Calculated properties

- BaMgPdAu in #160: r²SCAN mean Bader charge on barium atoms 1.26 e, mean Bader charge on magnesium atoms 1.46 e, mean Bader charge on palladium atoms -1.32 e, mean Bader charge on gold atoms -1.41 e